Calculated properties

## F8 Fe1 V1 [P2_1]
PBE+U results
cell volume per atom: 15.8 Å3/atom